DFT results

r2SCAN meta-GGA predicts that Zr2Ru3Al [No. 123] has a mean Bader charge on zirconium atoms of 1.56 e, a mean Bader charge on ruthenium atoms of -1.60 e and a mean Bader charge on aluminum atoms of 1.69 e.